Ba2ScAs2 in Ibam was studied in r²SCAN+rVV10, where its magnetic moment equals 0.0 μB/atom. Within r²SCAN+U+rVV10, Rb2Mn3Br8 in R-3m is found to have a magnetic moment of 1.2 μB/atom.